ordered Cs₁.₅K₀.₅PdCl₄ in Fmmm, no. 69 was studied in DFT (PBEsol), where its mean separation ⟨d⟩ between potassium and its 8 closest neighbors equals 3.303 Å. Within DFT-LDA, Cs5KCl6 in C2/m is found to have a mean separation ⟨d⟩ between potassium and its 8 closest neighbors of 3.354 Å and a mean separation ⟨d⟩ between cesium and its 8 closest neighbors of 3.418 Å. CsK₂Cl₃ in C2/m, no. 12 was studied in DFT-LDA, where its mean separation ⟨d⟩ between potassium and its 8 closest neighbors equals 3.263 Å and its mean separation ⟨d⟩ between cesium and its 8 closest neighbors equals 3.309 Å.